Hg$_4$CoY$_5$ [P4/mmm, tetragonal], at 1 GPa by HSE03 → computed energy band gap 0.00 eV
Pt$_2$BaAs [I-42d, tetragonal] by PET-OMat-S (machine-learned potential) → mean atomic volume 28.6 Å3/atom